Calculated properties

r²SCAN+rVV10 run on Sr2Mg2Sb2Te (space group R-3m, No. 166) finished: elastic shear modulus = 28 GPa, Young modulus = 67 GPa
r²SCAN+rVV10 run on Tl4In3AlS8 (space group Cc) finished: elastic shear modulus = 9 GPa, Young modulus = 26 GPa
r²SCAN+rVV10 run on ScZr2Ru4Bi (space group I4/mmm) finished: elastic shear modulus = 92 GPa, Young modulus = 237 GPa
DFT (PBEsol) run on Sc6GeS5 (space group P6_322, No. 182) finished: elastic shear modulus = 68 GPa, Young modulus = 167 GPa
r²SCAN+rVV10 run on Ge3Se5F2 (space group P-1, No. 2) finished: elastic shear modulus = 9 GPa, Young modulus = 23 GPa
r2SCAN meta-GGA run on La4Rh7Ga6 (space group Im-3m) finished: elastic shear modulus = 39 GPa, Young modulus = 105 GPa
r2SCAN meta-GGA run on Al2WO6 (space group P321, No. 150) finished: elastic shear modulus = 127 GPa, Young modulus = 320 GPa
r2SCAN meta-GGA run on CaCuVO4F (space group C2/c, No. 15) finished: elastic shear modulus = 35 GPa, Young modulus = 92 GPa